- shorted capacitor of tetragonal (P42/nmc) HfO2 (100) between RuAl(110) electrodes, 8 cation planes thick, clamped to the polar phase's lattice, pseudocubic indices, fourfold axis in the plane along the polar phase's long axis, CsCl-type RuAl strained to fit the film, abrupt single-domain model: r2SCAN+rVV10 (remark: not checked against measurements) minimum in-plane principal strain applied to the electrode to match the film (positive for tension) 1.1 %, major principal strain imposed on the electrode to fit the film (positive in tension) 3.0 %
- a shorted capacitor of tetragonal (P4mm) PbZr0.5Ti0.5O3 (001) between Ru(0001) electrodes, 11 cation planes thick, ending in (Zr,Ti)O2, ordered alloy, hcp Ru strained to fit the film, abrupt single-domain model: r2SCAN+rVV10 (remark: not checked against measurements) minimum in-plane principal strain applied to the electrode to match the film (positive for tension) -1.5 %, major principal strain imposed on the electrode to fit the film (positive in tension) 2.4 %